DFT results

Calculations on N on P's site next to P on In's site in zinc-blende InP [F-43m] (charge +1, spin 1/2, about C3v symmetry, nucleus: P with 4 In at 2.55 to 2.56 Å, 3.71 Å from the atom with the most spin, mean of 3 alike) with HSE06 (remark: this charge is never the stable one; the isotropic part lacks core polarization) yield a weakest principal phosphorus-31 hyperfine coupling of 0.76 MHz, a ³¹P A-tensor principal component of second-largest magnitude of 0.88 MHz and a largest-magnitude eigenvalue of A(³¹P) of 28.3 MHz. Calculations on a complex of a zinc substitutional on gallium and a zinc substitutional on gallium (ZnGa–ZnGa) in zinc-blende gallium(III) phosphide (charge -1, spin 1/2, about C2v symmetry, nucleus: P with 3 Ga at 2.34 to 2.36 Å and 1 Zn at 2.39 Å, 3.82 Å from the atom with the most spin, mean of 2 alike) with HSE06 (remark: probably depends on the cell's size; the isotropic part lacks core polarization) yield a weakest principal phosphorus-31 hyperfine coupling of 17.1 MHz, a ³¹P A-tensor principal component of second-largest magnitude of 18.4 MHz and a largest-magnitude eigenvalue of A(³¹P) of 131 MHz.